GaVTaC (space group P63mc, no. 186) by DFT (r2SCAN) (remark: metallic, and in good metals electrons carry most of the heat) -> B/G 1.60, speed of sound (longitudinal) 6.00 km s⁻¹, sound velocity vT (shear mode) 3.51 km s⁻¹, Debye velocity 3.89 km s⁻¹, Debye temperature TD 492 K, minimum lattice thermal conductivity 1.3 W/m-K
MnS2 (manganese disulfide) (space group P-3m1, no. 164) by r²SCAN+rVV10 -> B/G 1.49, speed of sound (longitudinal) 4.42 km s⁻¹, sound velocity vT (shear mode) 2.63 km s⁻¹, Debye velocity 2.91 km s⁻¹, Debye temperature TD 329 K, minimum lattice thermal conductivity 0.78 W/m-K
MnMoHf (space group Imma, no. 74) by DFT (r2SCAN) (remark: metallic, and in good metals electrons carry most of the heat) -> B/G 2.24, speed of sound (longitudinal) 4.86 km s⁻¹, sound velocity vT (shear mode) 2.57 km s⁻¹, Debye velocity 2.87 km s⁻¹, Debye temperature TD 336 K, minimum lattice thermal conductivity 0.86 W/m-K
Cr2N (space group P2/c) by DFT (r2SCAN) -> B/G 1.40, speed of sound (longitudinal) 6.95 km s⁻¹, sound velocity vT (shear mode) 4.21 km s⁻¹, Debye velocity 4.65 km s⁻¹, Debye temperature TD 628 K, minimum lattice thermal conductivity 1.8 W/m-K
TiMn4Al (space group F-43m) by DFT (r2SCAN) (remark: metallic, and in good metals electrons carry most of the heat) -> B/G 1.17, speed of sound (longitudinal) 5.82 km s⁻¹, sound velocity vT (shear mode) 3.67 km s⁻¹, Debye velocity 4.04 km s⁻¹, Debye temperature TD 508 K, minimum lattice thermal conductivity 1.3 W/m-K
Nb2ZrBaO8 (space group P-3m1, no. 164) by DFT (r2SCAN) -> B/G 2.81, speed of sound (longitudinal) 4.83 km s⁻¹, sound velocity vT (shear mode) 2.38 km s⁻¹, Debye velocity 2.67 km s⁻¹, Debye temperature TD 302 K, minimum lattice thermal conductivity 0.77 W/m-K
AuNa5O2Se (space group P4/mmm, no. 123) by DFT (r2SCAN) -> B/G 2.28, speed of sound (longitudinal) 3.99 km s⁻¹, sound velocity vT (shear mode) 2.10 km s⁻¹, Debye velocity 2.34 km s⁻¹, Debye temperature TD 257 K, minimum lattice thermal conductivity 0.62 W/m-K
Ca3SrGeSi3 (space group Pmm2, no. 25) by DFT (r2SCAN) (remark: metallic, and in good metals electrons carry most of the heat) -> B/G 1.38, speed of sound (longitudinal) 5.80 km s⁻¹, sound velocity vT (shear mode) 3.52 km s⁻¹, Debye velocity 3.89 km s⁻¹, Debye temperature TD 396 K, minimum lattice thermal conductivity 0.84 W/m-K
durangite (NaAlAsO4F) by DFT (r2SCAN) -> B/G 1.63, speed of sound (longitudinal) 7.01 km s⁻¹, sound velocity vT (shear mode) 4.07 km s⁻¹, Debye velocity 4.51 km s⁻¹, Debye temperature TD 603 K, minimum lattice thermal conductivity 1.7 W/m-K
HfMnCu2S4 (space group I-42m, no. 121) by DFT (r2SCAN) -> B/G 3.93, speed of sound (longitudinal) 4.46 km s⁻¹, sound velocity vT (shear mode) 1.94 km s⁻¹, Debye velocity 2.20 km s⁻¹, Debye temperature TD 240 K, minimum lattice thermal conductivity 0.63 W/m-K
C28H24N2S2 (space group P-1, no. 2) by r²SCAN+rVV10 -> B/G 3.06, speed of sound (longitudinal) 3.58 km s⁻¹, sound velocity vT (shear mode) 1.71 km s⁻¹, Debye velocity 1.92 km s⁻¹, Debye temperature TD 267 K, minimum lattice thermal conductivity 0.85 W/m-K
Co2Hf3Sc2 (space group C2/m, no. 12) by DFT (r2SCAN) (remark: metallic, and in good metals electrons carry most of the heat) -> B/G 2.00, speed of sound (longitudinal) 4.24 km s⁻¹, sound velocity vT (shear mode) 2.32 km s⁻¹, Debye velocity 2.59 km s⁻¹, Debye temperature TD 287 K, minimum lattice thermal conductivity 0.69 W/m-K
MnK3O3 (space group P21/c, no. 14) by r²SCAN+U -> B/G 2.24, speed of sound (longitudinal) 4.83 km s⁻¹, sound velocity vT (shear mode) 2.56 km s⁻¹, Debye velocity 2.86 km s⁻¹, Debye temperature TD 324 K, minimum lattice thermal conductivity 0.80 W/m-K
W2GaLiO8 (space group P2/c, no. 13) by DFT (r2SCAN) -> B/G 1.91, speed of sound (longitudinal) 5.05 km s⁻¹, sound velocity vT (shear mode) 2.80 km s⁻¹, Debye velocity 3.12 km s⁻¹, Debye temperature TD 421 K, minimum lattice thermal conductivity 1.2 W/m-K
In7Ir2La (space group I4/mmm, no. 139) by DFT (r2SCAN) (remark: metallic, and in good metals electrons carry most of the heat) -> B/G 2.19, speed of sound (longitudinal) 3.78 km s⁻¹, sound velocity vT (shear mode) 2.01 km s⁻¹, Debye velocity 2.25 km s⁻¹, Debye temperature TD 233 K, minimum lattice thermal conductivity 0.53 W/m-K
WGeAs (space group C2/m, no. 12) by DFT (r2SCAN) (remark: metallic, and in good metals electrons carry most of the heat) -> B/G 1.45, speed of sound (longitudinal) 5.38 km s⁻¹, sound velocity vT (shear mode) 3.22 km s⁻¹, Debye velocity 3.56 km s⁻¹, Debye temperature TD 414 K, minimum lattice thermal conductivity 1.0 W/m-K
C8H16Cl2S2Se (space group C2/c, no. 15) by r²SCAN+rVV10 -> B/G 1.97, speed of sound (longitudinal) 3.55 km s⁻¹, sound velocity vT (shear mode) 1.95 km s⁻¹, Debye velocity 2.17 km s⁻¹, Debye temperature TD 299 K, minimum lattice thermal conductivity 0.88 W/m-K
Be2Nb3 (space group P4/mbm, no. 127) by DFT (r2SCAN) (remark: metallic, and in good metals electrons carry most of the heat) -> B/G 2.18, speed of sound (longitudinal) 6.29 km s⁻¹, sound velocity vT (shear mode) 3.36 km s⁻¹, Debye velocity 3.75 km s⁻¹, Debye temperature TD 461 K, minimum lattice thermal conductivity 1.2 W/m-K
Ti6CO2 (space group P-31m, no. 162) by DFT (r2SCAN) (remark: metallic, and in good metals electrons carry most of the heat) -> B/G 2.48, speed of sound (longitudinal) 7.81 km s⁻¹, sound velocity vT (shear mode) 4.00 km s⁻¹, Debye velocity 4.48 km s⁻¹, Debye temperature TD 577 K, minimum lattice thermal conductivity 1.6 W/m-K
Sn4Cu3RuLa2 (space group P-4m2, no. 115) by DFT (r2SCAN) (remark: metallic, and in good metals electrons carry most of the heat) -> B/G 2.68, speed of sound (longitudinal) 4.08 km s⁻¹, sound velocity vT (shear mode) 2.04 km s⁻¹, Debye velocity 2.29 km s⁻¹, Debye temperature TD 244 K, minimum lattice thermal conductivity 0.58 W/m-K
VTa2Sr3O9 (space group P-3m1, no. 164) by r²SCAN+U -> B/G 1.64, speed of sound (longitudinal) 6.42 km s⁻¹, sound velocity vT (shear mode) 3.72 km s⁻¹, Debye velocity 4.13 km s⁻¹, Debye temperature TD 524 K, minimum lattice thermal conductivity 1.4 W/m-K
TaWTeSe3 (space group Pm) by r²SCAN+rVV10 -> B/G 1.44, speed of sound (longitudinal) 3.15 km s⁻¹, sound velocity vT (shear mode) 1.89 km s⁻¹, Debye velocity 2.09 km s⁻¹, Debye temperature TD 220 K, minimum lattice thermal conductivity 0.48 W/m-K
Ga2Ba3Sb4 (space group C2/m, no. 12) by r²SCAN+rVV10 (remark: metallic, and in good metals electrons carry most of the heat) -> B/G 2.09, speed of sound (longitudinal) 3.22 km s⁻¹, sound velocity vT (shear mode) 1.74 km s⁻¹, Debye velocity 1.94 km s⁻¹, Debye temperature TD 178 K, minimum lattice thermal conductivity 0.35 W/m-K
AlZnHf4 (space group C2/m, no. 12) by DFT (r2SCAN) (remark: metallic, and in good metals electrons carry most of the heat) -> B/G 1.85, speed of sound (longitudinal) 4.24 km s⁻¹, sound velocity vT (shear mode) 2.37 km s⁻¹, Debye velocity 2.64 km s⁻¹, Debye temperature TD 290 K, minimum lattice thermal conductivity 0.68 W/m-K
V4ZnCu3O14 (space group P1, no. 1) by DFT (r2SCAN) -> B/G 2.38, speed of sound (longitudinal) 5.39 km s⁻¹, sound velocity vT (shear mode) 2.80 km s⁻¹, Debye velocity 3.13 km s⁻¹, Debye temperature TD 393 K, minimum lattice thermal conductivity 1.1 W/m-K
C10H15CaNO9P2 (space group P-1) by r²SCAN+rVV10 -> B/G 2.53, speed of sound (longitudinal) 5.04 km s⁻¹, sound velocity vT (shear mode) 2.56 km s⁻¹, Debye velocity 2.87 km s⁻¹, Debye temperature TD 401 K, minimum lattice thermal conductivity 1.2 W/m-K
FeZnF4 (space group Cmmm, no. 65) by r²SCAN+U -> B/G 3.28, speed of sound (longitudinal) 5.95 km s⁻¹, sound velocity vT (shear mode) 2.77 km s⁻¹, Debye velocity 3.12 km s⁻¹, Debye temperature TD 407 K, minimum lattice thermal conductivity 1.2 W/m-K
BiAlTeO6 (space group P312) by DFT (r2SCAN) -> B/G 2.01, speed of sound (longitudinal) 6.16 km s⁻¹, sound velocity vT (shear mode) 3.37 km s⁻¹, Debye velocity 3.76 km s⁻¹, Debye temperature TD 482 K, minimum lattice thermal conductivity 1.3 W/m-K
P2TeSe6 (space group R3) by r²SCAN+rVV10 -> B/G 1.72, speed of sound (longitudinal) 2.80 km s⁻¹, sound velocity vT (shear mode) 1.60 km s⁻¹, Debye velocity 1.78 km s⁻¹, Debye temperature TD 177 K, minimum lattice thermal conductivity 0.37 W/m-K
orthorhombic arsenic(V) oxide by DFT (r2SCAN) -> B/G 2.10, speed of sound (longitudinal) 5.96 km s⁻¹, sound velocity vT (shear mode) 3.22 km s⁻¹, Debye velocity 3.59 km s⁻¹, Debye temperature TD 464 K, minimum lattice thermal conductivity 1.3 W/m-K; vs measured: Debye temperature = 240 K (calorimetric)
ScNi4Si2 (space group P42/mnm) by DFT (r2SCAN) (remark: metallic, and in good metals electrons carry most of the heat) -> B/G 2.52, speed of sound (longitudinal) 6.56 km s⁻¹, sound velocity vT (shear mode) 3.34 km s⁻¹, Debye velocity 3.75 km s⁻¹, Debye temperature TD 481 K, minimum lattice thermal conductivity 1.4 W/m-K
RhCu6F12 (space group R-3, no. 148) by DFT (r2SCAN) (remark: metallic, and in good metals electrons carry most of the heat) -> B/G 3.60, speed of sound (longitudinal) 4.54 km s⁻¹, sound velocity vT (shear mode) 2.04 km s⁻¹, Debye velocity 2.30 km s⁻¹, Debye temperature TD 302 K, minimum lattice thermal conductivity 0.93 W/m-K